First-principles data

We ran rev-vdW-DF2 on the band of the antisymmetric C-H stretch of CH3 bonded to C (2 modes per cell) at the reacting site after the step O-H* + SiMe3(OEt) → O-SiMe2(OEt)* + CH4 on a-SiO2 (4.1 OH/nm²) (lateral cell size 1.5 nm²) (remark: one small patch, and a learned potential made the glass; the product may have lower forms) and found that its mean length of the stretching bonds is 1.102 Å.

When the complex formed by a H interstitial and S-site Cl in tungstenite (tungsten disulphide) (P63/mmc) (2H phase, experimental lattice parameters, -1 charge state, Cs symmetry) is calculated with r2SCAN, the mean distance from H to 2 W neighbours (for the defect's H) is 1.806 Å and the net spin moment is 1 μB.